DFT results

- InGaZnO4 in a low-density amorphous state at 5.24 g/cm³, O atom (bonded to 2 In and 1 Zn; 3.39 Å from the defect) at interstitial H (charge +1; as a hydroxyl; nearest metals Zn at 2.6 Å, Zn at 2.6 Å, In at 2.8 Å, In at 2.9 Å and Ga at 3.2 Å): LAK on r2SCAN geometries (remark: such values missed their lab check; a learned potential made the glass) ¹⁷O C_Q 4.67 MHz